First-principles data

Calculations on GaIn4SbAs4 (Imm2) with r2SCAN+D3(BJ) (remark: doubtful: it includes the strain energy of another functional's geometry) yield an energy of mixing from In4GaSb5 and In4GaAs5 in the Imm2 structure of 1.594 meV/atom. Calculations on GaIn4Sb2As3 (Cm) with DFT (PBEsol) yield an energy of mixing from In4GaSb5 and In4GaAs5 in the Imm2 structure of 8.924 meV/atom.